Computed values

| Crystal | Symmetry | System | Functional | Remark | Surface energy γ [J/m2] |
|---|---|---|---|---|---|
| Ga3PAs2 (100) surface | Imm2 | film thickness 6.0 Å | revPBE | doubtful: it includes the strain energy of another functional's geometry | 0.59 |